Formula & Symmetry & System & Theory & Remark & Electron affinity E$_{ea}$ calculated with a semilocal XC functional [eV] & E$_{vac}$ − E$_{VBM}$ (semilocal DFT) [eV] \\
\hline
α-plumbous oxide(001) surface & - & - & r²SCAN+rVV10 & - & 2.86 & 4.31 \\
In$_{2}$TeS(0001) surface & No. 156 & - & r²SCAN+rVV10 & from the mean of two unlike faces & 4.04 & 4.88 \\
Tb3NbO7 & Cmcm & (201) surface & r²SCAN & a learned potential puts a cut that couldn't be used 0.23 J/m² lower; the crystal distorts in a learned potential; 4f levels left out & 3.60 & 6.85 \\
delafossite NdCuO$_{2}$(01$\bar{1}$2) surface & - & - & r²SCAN & 4f levels left out & 1.99 & 4.64 \\
Ba$_{4}$Bi$_{2}$O(110) surface & No. 107 & - & r²SCAN+rVV10 & a learned potential puts a cut that couldn't be used 0.07 J/m² lower & 1.44 & 2.30 \\
FeSb$_{3}$O$_{7}$(001) surface & No. 4 & - & r²SCAN+rVV10 & a learned potential puts a cut that couldn't be used 0.06 J/m² lower & 3.62 & 4.93 \\
double perovskite Ba$_{2}$LuSbO$_{6}$(100) surface & - & - & r²SCAN+rVV10 & from the mean of two faces 1.5 eV apart & 0.67 & 5.10 \\
Ca3WO6 & P21/c & (001) surface & r²SCAN+rVV10 & from the mean of two faces 1.0 eV apart; about 0.8 eV more on a face of like energy & 2.21 & 5.84 \\
CdGa$_{4}$Sb$_{4}$Se(01$\bar{1}$20) surface & No. 160 & - & r²SCAN+rVV10 & - & 4.26 & 4.72 \\
aluminium orthophosphate (AlPO$_{4}$) & No. 82 & (112) face & r²SCAN+rVV10 & from the mean of two faces 1.9 eV apart; about 1.0 eV more on a face of like energy & 3.00 & 9.52 \\
BaCdAsH(102) surface & No. 129 & - & r²SCAN+rVV10 & - & 2.83 & 3.84 \\
CaLaMgTaO$_{6}$(010) surface & No. 7 & - & r²SCAN+rVV10 & - & 2.22 & 6.93 \\
PbNi(BO$_{3}$)$_{2}$(10$\bar{1}$4) surface & No. 148 & - & r²SCAN+U+rVV10 & - & 5.62 & 7.56 \\
HfSnO3 & Pbam & (010) surface & r²SCAN & - & 1.99 & 4.78 \\
La$_{3}$InO$_{6}$(110) surface & No. 36 & - & r²SCAN & - & 1.90 & 5.19 \\
Y$_{3}$ScO$_{6}$(21$\bar{3}$4) surface & No. 148 & - & r²SCAN+rVV10 & - & 0.44 & 5.59 \\